DFT results

intermetallic VMo (space group Fd3̄m), (110) slab, thickness t = 17.2 Å by DFT-LDA → E_vac − E_F 4.89 eV
LaNiBN (space group P4/nmm), (100) slab, thickness t = 7.4 Å by GGA-PBEsol → E_vac − E_F 3.03 eV
Ni₂PTe₂ (space group P6₃/mmc), 2D form, 1 layer thick by DFT-LDA (remark: doubtful) → E_vac − E_F 4.47 eV
Y2AgSe (space group Cmcm), (110) surface, 7.8 Å film by optPBE-vdW → E_vac − E_F 3.18 eV